* hexagonal Pt2PbSi2 (P6_3/mmc, No. 194): LDA theoretical band gap 0.00 eV
* rhombohedral W4Cr9 (R-3m, No. 166): PBEsol theoretical band gap 0.00 eV
* tetragonal BaLaO (P4/nmm, No. 129): MACE-MPA-0 (machine-learned potential) volume 38.0 Å³/atom
* HfTa2Zn3 (P4/mmm): HSEsol theoretical band gap 0.00 eV
* tetragonal Sr2Zn3Ga4Pb (P-4m2, No. 115): PET-MAD-S 1.6 (machine-learned potential) (remark: without LO-TO splitting) highest zone-center phonon frequency 204 cm-1
* hexagonal TiCr2VC2 (P6_3/mmc, No. 194): PBEsol (remark: doubtful) density of states within about 0.4 eV of the Fermi level 0.872 states/eV per atom, largest spin moment on one atom 0.524 μB
* AuSn2Bi (P4/mmm): PET-OMat-S (machine-learned potential) (remark: without LO-TO splitting) highest zone-center phonon frequency 112 cm-1
* monoclinic NiNb2S4Se2 (C2/m, No. 12), +3.6% shear strain between [001] and [010]: HSE06+D3(BJ) density of states within about 0.2 eV of the Fermi level 0.140 states/eV per atom